DFT-HSE06 gives Ga 2p3/2 core electrons in wurtz-stannite AgCd2GaS4 a core-level binding energy referenced to the VBM of 1113.46 eV.